First-principles data

LDA (VWN) predicts that AgCrTe2 in R3m has a largest local spin magnetic moment μ_spin of 3.071 μ_B.

GGA-PBEsol gives KLaBiTaO6 in P4mm a formation energy per atom of -2.49 eV atom⁻¹.